Calculated properties

[DFT-r2SCAN] Nb₄VRu intermetallic (P4/mmm), (110) facet, 11.2 Å thin film: ⟨dNN⟩ = 2.668 Å, slab thickness between the outermost nuclei = 9.023 Å, separation of the closest pair of atoms = 2.559 Å